[DFT-r2SCAN] cubic Cd2NTa3 (P4_132): density = 13.93 g/cm³, energy above competing phases = 198 meV/atom, cohesive energy = 5.45 eV/atom, states at Fermi level = 0.20 per eV per atom
[r²SCAN+U] monoclinic Fe7O32P8Tc (Pm) (remark: the magnetic order is undecided): largest atomic moment = 3.99 μB, magnetisation = 0.02 T, lead of parallel spins over the best other order = -44 meV per magnetic atom
[DFT-r2SCAN] CaFe2O4-type Al2MgO4: computed band gap = 6.27 eV
[r²SCAN+rVV10] Ag2HgSiTeS3 (Cm): density = 5.84 g/cm³, energy above competing phases = 68 meV/atom, cohesive energy = 3.27 eV/atom
[DFT-HSE06] inverse spinel Mg2SnO4 (Imma): computed least direct gap = 4.48 eV
[DFT-r2SCAN] orthorhombic Al3Ti2Zn3 (Pmmm): net magnetic moment = 0.00 μB per atom
[DFT-r2SCAN] anti-K2NiF4-type Bi2Ca4O: formation energy = -1.73 eV per atom
[r²SCAN+rVV10] tetragonal Ca4N2S(103) surface (I4_1/amd): surface energy = 0.98 J/m²
[DFT-r2SCAN] La3Ni (Pnma), (011) surface: work function = 2.67 eV
[r²SCAN+rVV10] RbAg2SbS4 (P3221): energy of the cheapest swap of two unlike atoms = 1.37 eV
[DFT-r2SCAN] orthorhombic CuLaPd2 (Pnma): density = 9.22 g/cm³, energy above competing phases = 23 meV/atom, cohesive energy = 4.65 eV/atom, states at Fermi level = 0.30 per eV per atom
[DFT-r2SCAN] tetragonal Ag2Cu2O3 (I4_1/amd): computed band gap = 0.79 eV [measured: Ag2Cu2O3 (I41/amd): optical gap 2.2 eV (direct, RF sputtered film)]
[DFT-r2SCAN] orthorhombic AuHf3N (Cmcm), elements: metals: energy of the cheapest swap of two unlike atoms = 4.18 eV
[DFT-r2SCAN] orthorhombic Al2SnTi5(001) surface (Fmmm): work function = 3.90 eV
[DFT-r2SCAN] orthorhombic B4Mo2Ti3W(122) surface (Amm2): surface energy = 3.05 J/m²
[r²SCAN+rVV10] Sc4Mg3 (I4/mmm): computed band gap = 0.00 eV